NiHg4 (Im-3m, no. 229), N_{i}^× center, 25-atom cell; r2SCAN; maximum host-atom displacement: 0.237 Å
RuAl5 (I4/mcm, no. 140), Al_{i}^× center, 24-atom cell; r2SCAN; maximum host-atom displacement: 0.188 Å
CoGa5 (I4/mcm, no. 140), B_{i}^× center, 24-atom cell; r2SCAN; maximum host-atom displacement: 0.213 Å
RbSbTe2 (R-3m, no. 166), F_{i}^× center, 28-atom cell; r2SCAN; maximum host-atom displacement: 0.130 Å